First-principles data

monoclinic NpSnBr6 (C2/m) by hybrid DFT (HSE06) -> theoretical monolayer band gap 1.92 eV
monoclinic CaCo2Mn4O12 (C2) by hybrid DFT (HSE06) -> theoretical monolayer band gap 3.72 eV
triclinic NaCu2PaCl8 (P-1) by r²SCAN+rVV10 -> theoretical monolayer band gap 0.76 eV, theoretical minimum direct band gap of the monolayer 0.76 eV, theoretical single-layer band gap including spin-orbit interaction 0.60 eV
orthorhombic MnTaTe5 (Cmcm) by r²SCAN+rVV10 -> theoretical monolayer band gap 0.00 eV